Calculated properties

According to r2SCAN meta-GGA, Pb2Te3O8 (Cmcm) has an E_f of -1.20 eV/atom.
At the r2SCAN meta-GGA level, SmMn6Sn6 (P6/mmm) shows an E_f of -0.20 eV/atom.
According to DFT (PBEsol), hcp Hf (P63/mmc) has an E_f of 0.00 eV/atom.
According to r²SCAN+U, Lu2Mo4O15 (lutetium molybdenum oxide) (P21/c) has an E_f of -2.47 eV/atom.
In experiments on WO3 (P-1), the formation enthalpy is -843 kJ/mol (triclinic). According to r2SCAN meta-GGA, triclinic tungsten trioxide has an E_f of -2.31 eV/atom.
At the r2SCAN meta-GGA level, dolomite-type SrSn(BO3)2 (R-3) shows an E_f of -2.62 eV/atom.
At the r2SCAN meta-GGA level, Pb3GeS4 (Pm) shows an E_f of -0.54 eV/atom.
According to r2SCAN meta-GGA, intermetallic ZrTiAl (P63/mmc) has an E_f of -0.34 eV/atom.